Calculated properties

* Fe8 Mn1 Zr3 (No. 160): r2SCAN mean Bader charge (Zr) 1.38 e, mean Bader charge (Mn) 0.26 e, mean Bader charge (Fe) -0.55 e